First-principles data

According to PBEsol on HSE06 geometries, interstitial N in InGaZnO4 (P2/m) (Ga and Zn ordered in rows, charge +1, spin 1, about Cs symmetry, nucleus: In with 5 O at 2.09 to 2.26 Å and 1 N at 2.26 Å, 2.26 Å from the atom with the most spin, mean of 2 alike) (remark: this charge is never the stable one) has a NQCC of ¹¹⁵In of 172 MHz and a spin-up minus spin-down electron count in the atom's Voronoi cell of 0.035 electrons. According to HSE06 hybrid DFT, Mg_In in bixbyite diindium trioxide (Ia-3) (charge 0, spin 1/2, on the In site with 6 O at a mean 2.19 Å, about C2 symmetry, nucleus: In with 6 O at 2.12 to 2.24 Å, 4.99 Å from the atom with the most spin, mean of 2 alike) (remark: a lower, rearranged state exists) has a NQCC of ¹¹⁵In of -125 MHz, a quadrupolar asymmetry parameter ηQ of 0.60 and a spin-up minus spin-down electron count in the atom's Voronoi cell of 0.000 electrons.